Simulation summary

PET-OMAD-S (machine-learned potential) gives rhombohedral AgCu (#166) a bulk modulus of 132 GPa.

SevenNet-0 (machine-learned potential) gives rhombohedral SrCaIr3O8 (#160) a bulk modulus of 100 GPa.